| crystal | space group | case | functional | remark | result |
|---|---|---|---|---|---|
| NaCaClBr2 | Cmcm | - | r²SCAN | - | a-axis length 4.140 Å; lattice parameter b 13.42 Å; lattice parameter c 10.02 Å |
| Co4CuGa5 (110) | No. 123 | 6.0 Å thick film | GGA-PBEsol | - | surface energy σ 1.58 J m-2 |
| AuGaSe2 | Pna21 | - | SevenNet-0+D3(BJ) (machine-learned potential) | - | volume 24.2 Å3/atom |
| Sc2Rh4Cu2B | No. 139 | neutral Sc(Rh) defect, 36 atoms per supercell | HISS | - | average DOS within approximately ±0.4 eV of the Fermi level 0.195 states/eV per atom |
| Ca2Pt2Cd | No. 71 | - | PET-OMat-S (machine-learned potential) | - | volume 22.9 Å3/atom |
| LaPTe | No. 62 | - | r²SCAN | - | volume 27.7 Å3/atom |
| PbCdSnS3 | No. 156 | - | HSE | - | formation energy -0.51 eV/atom |
| Y8FeSb3TeSe3 | C2/m | - | r²SCAN | - | mean bond length at the Te site for 6-fold coordination 3.046 Å; mean bond length at the Se site for 6-fold coordination 3.070 Å |
| LaPtNi4 | No. 65 | - | MACE-MPA-0 (machine-learned potential) | - | Voigt–Reuss–Hill shear modulus 63.23 GPa; Young's modulus (Voigt–Reuss–Hill average) 164.9 GPa; Poisson's ratio from the Hill-averaged bulk and shear moduli 0.304; vL (polycrystal) 4.671 km s⁻¹; vt (polycrystal) 2.479 km s⁻¹; Debye temperature (elastic) 332.3 K |
| Mn3Co7 (101) | No. 123 | 7.2 Å thick film | GGA-PBEsol | not the ground state; doubtful | calculated E_gap 0.00 eV |
| In4GaAl2As7 | No. 160 | neutral F(i) defect, 42 atoms per supercell | r²SCAN | - | calculated energy separation between the highest filled and lowest empty states 0.000 eV |
| MnNi2S6 | No. 12 | two-dimensional structure, 1L | rVV10 | - | cleaving energy 0.42 J m-2 |
| FeCo5Al6 | No. 65 | neutral Al(Co) defect (site 3 of 3), 36 atoms per supercell | r²SCAN | - | mean radial displacement of the defect's first coordination shell (positive outward) 0.092 Å; maximum displacement of a host atom from its unrelaxed position 0.100 Å |
| Bi5SbS4Te5 | Cm | sheet, 1 layer | HSE06+D3(BJ) | - | calculated E_gap 1.58 eV |
| Mg2YAg (110) | No. 216 | 7.4 Å thick film | GGA-PBEsol | - | average DOS within approximately ±0.2 eV of the Fermi level 0.885 states/eV per atom |
| BaPd2SnSb (010) | No. 11 | 9.3 Å thick film | HISS | doubtful: it includes the strain energy of another functional's geometry | surface energy σ 0.80 J m-2 |